{"formula": "polar orthorhombic ZrO2 (space group Pca2₁)", "case": "(011) film, +1% biaxial strain, homogeneous switching via the tetragonal phase", "xc": "r2SCAN meta-GGA", "remark": "not checked against measurements", "activation barrier for ferroelectric switching [meV per formula unit]": 42.2, "half the switched polarization along c [μC/cm²]": 48.7}
{"formula": "(Mg, Hf)-codoped w-AlN with Mg on 8.33% and Hf on 8.33% of cation sites", "case": "Al40Mg4Hf4N48 SQS (one configuration), (0001) film strained biaxially by +1%, homogeneous +P to -P or reverse switching through the layered hexagonal structure", "xc": "r2SCAN+rVV10", "remark": "not checked against measurements", "activation barrier for ferroelectric switching [meV per formula unit]": 255.2, "energy difference between the reversed and initial states at fixed dopant positions [meV per formula unit]": 3.0, "half the switched polarization along c [μC/cm²]": 118.8}
{"formula": "Sr,Mo-codoped polar orthorhombic ZrO2 (Pca2₁) with 3.12% Sr and 3.12% Mo on the cation sites", "case": "zero stress, one Zr30SrMoO64 SQS supercell, coherent switching path through the t-phase", "xc": "HSE06 on r2SCAN+rVV10 geometries", "remark": "not checked against measurements", "activation barrier for ferroelectric switching [meV per formula unit]": 20.6}
{"formula": "(Be, Ge)-codoped w-GaN with Be on 12.5% and Ge on 12.5% of cation sites", "case": "cell relaxed to zero stress, single Ga36Be6Ge6N48 SQS, all units switched together via the layered hexagonal phase", "xc": "DFT-LDA", "remark": "not checked against measurements", "activation barrier for ferroelectric switching [meV per formula unit]": 452.3, "energy difference between the reversed and initial states at fixed dopant positions [meV per formula unit]": 1.2, "half the switched polarization along c [μC/cm²]": 140.6}